First-principles data

the gas-phase dissociation GaPhCl2 → GaCl2 + Ph | PBE0-D3(BJ)//ωB97X-D3(BJ) (remark: not checked against measurements) | bond dissociation energy at 0 K 3.55 eV
Ti(SH)₄(g) dissociating to Ti(SH)₃(g) and SH(g) | B2GP-PLYP-D3(BJ)//ωB97X-D3(BJ) (remark: not checked against measurements) | bond dissociation energy at 0 K 3.36 eV
dissociation of AuCl(C₂H₄) into Au(C₂H₄) and Cl in the gas phase | CCSD(T)//ωB97X-D3(BJ) (remark: not checked against measurements) | bond dissociation energy at 0 K 4.44 eV
dissociation of NbOCl₂ into NbCl₂ and O in the gas phase | ωB97M-V//ωB97X-D3(BJ) (remark: not checked against measurements) | bond dissociation energy at 0 K 7.22 eV
gas-phase dissociation SiHMeCl → SiHMe + Cl | CCSD(T)//ωB97X-D3(BJ) (remark: not checked against measurements) | bond dissociation energy at 0 K 3.69 eV
dissociation of WOCl₄ into WOCl₃ and Cl in the gas phase | B2GP-PLYP-D3(BJ)//ωB97X-D3(BJ) (remark: not checked against measurements) | bond dissociation energy at 0 K 3.03 eV
the gas-phase dissociation Pt(MeCp) → Pt + MeCp | PBE0-D3(BJ)//ωB97X-D3(BJ) (remark: not checked against measurements; a ground state's spin is unsure) | bond dissociation energy at 0 K 2.62 eV
dissociation of GaCl₂Br into GaCl₂ and Br in the gas phase | PBE0-D3(BJ)//ωB97X-D3(BJ) (remark: not checked against measurements) | bond dissociation energy at 0 K 3.51 eV
the gas-phase dissociation Mg(OEt) → Mg + OEt | CCSD(T)//ωB97X-D3(BJ) (remark: not checked against measurements; a structure keeps a stray imaginary mode) | bond dissociation energy at 0 K 2.56 eV
gas-phase dissociation AuMe3 → AuMe2 + CH3 | CCSD(T)//ωB97X-D3(BJ) (remark: not checked against measurements) | bond dissociation energy at 0 K 1.78 eV
the gas-phase dissociation MoF3Cl3 → MoF3Cl2 + Cl | r²SCAN-D4//ωB97X-D3(BJ) (remark: not checked against measurements) | bond dissociation energy at 0 K 2.08 eV
dissociation of CH₂Cl₂ into CHCl₂ and H in the gas phase | PBE0-D3(BJ)//ωB97X-D3(BJ) (remark: not checked against measurements) | bond dissociation energy at 0 K 3.87 eV
dissociation of SiBrI₂ into SiI₂ and Br in the gas phase | PBE0-D3(BJ)//ωB97X-D3(BJ) (remark: not checked against measurements) | bond dissociation energy at 0 K 2.45 eV
the gas-phase dissociation GeH2 → GeH + H | B2GP-PLYP-D3(BJ)//ωB97X-D3(BJ) (remark: not checked against measurements) | bond dissociation energy at 0 K 2.83 eV
HfF(NH₃)(g) dissociating to HfF(g) and NH₃(g) | r²SCAN-D4//ωB97X-D3(BJ) (remark: not checked against measurements) | bond dissociation energy at 0 K 0.99 eV
gas-phase dissociation RhCp(CO)(PMe3) → RhCp(CO) + PMe3 | ωB97M-V//ωB97X-D3(BJ) (remark: not checked against measurements; a ground state's spin is unsure) | bond dissociation energy at 0 K 2.47 eV
the gas-phase dissociation TiF4(NH3) → TiF4 + NH3 | PBE0-D3(BJ)//ωB97X-D3(BJ) (remark: not checked against measurements) | bond dissociation energy at 0 K 0.73 eV
the gas-phase dissociation HfCpCl3 → HfCpCl2 + Cl | PBE0-D3(BJ)//ωB97X-D3(BJ) (remark: not checked against measurements) | bond dissociation energy at 0 K 4.99 eV
CF₃CHCH + F dissociation channel of the isolated CF₃CH=CHF molecule, parent molecule: (E)-1,3,3,3-tetrafluoropropene | r²SCAN-D4//ωB97X-D3(BJ) (remark: not checked against measurements) | bond dissociation energy at 0 K 5.21 eV
the gas-phase dissociation CBr2I → CBr2 + I | ωB97M-V//ωB97X-D3(BJ) (remark: not checked against measurements) | bond dissociation energy at 0 K 1.64 eV
Si(SiH₃)Cl₃(g) dissociating to SiCl₃(g) and SiH₃(g) | PBE0-D3(BJ)//ωB97X-D3(BJ) (remark: not checked against measurements) | bond dissociation energy at 0 K 3.20 eV
gas-phase dissociation Hf(OMe)3(SMe) → Hf(OMe)3 + SMe | PBE0-D3(BJ)//ωB97X-D3(BJ) (remark: not checked against measurements) | bond dissociation energy at 0 K 3.78 eV
dissociation of Cl₂O into ClO and Cl in the gas phase | CCSD(T)//ωB97X-D3(BJ) (remark: not checked against measurements) | bond dissociation energy at 0 K 1.43 eV
gas-phase dissociation MoMe(CO) → Mo(CO) + CH3 | CCSD(T)//ωB97X-D3(BJ) (remark: not checked against measurements) | bond dissociation energy at 0 K 2.65 eV
the gas-phase dissociation WCl4(NH2) → WCl3(NH2) + Cl | PBE0-D3(BJ)//ωB97X-D3(BJ) (remark: not checked against measurements) | bond dissociation energy at 0 K 3.38 eV
dissociation of AsCl₂Br into AsClBr and Cl in the gas phase | CCSD(T)//ωB97X-D3(BJ) (remark: not checked against measurements) | bond dissociation energy at 0 K 3.08 eV
the gas-phase dissociation Zn(OiPr)2 → Zn(OiPr) + OiPr | PBE0-D3(BJ)//ωB97X-D3(BJ) (remark: not checked against measurements) | bond dissociation energy at 0 K 3.47 eV
gas-phase diatomic AsCl dissociating to As + Cl | PBE0-D3(BJ)//ωB97X-D3(BJ) (remark: not checked against measurements) | bond dissociation energy at 0 K 3.23 eV
the gas-phase dissociation MoOBr2 → MoOBr + Br | CCSD(T)//ωB97X-D3(BJ) (remark: not checked against measurements; some of this molecule's thresholds have a large triples correction) | bond dissociation energy at 0 K 3.76 eV
dissociation of IrBr(CO)₂ into Ir(CO)₂ and Br in the gas phase | CCSD(T)//ωB97X-D3(BJ) (remark: not checked against measurements; includes a large, rough spin-orbit shift) | bond dissociation energy at 0 K 3.41 eV
gas-phase dissociation GeH2MeCl → GeHMeCl + H | r²SCAN-D4//ωB97X-D3(BJ) (remark: not checked against measurements) | bond dissociation energy at 0 K 3.39 eV
TaF₂(OH)(g) dissociating to TaF₂(g) and OH(g) | PBE0-D3(BJ)//ωB97X-D3(BJ) (remark: not checked against measurements; a ground state's spin is unsure) | bond dissociation energy at 0 K 5.32 eV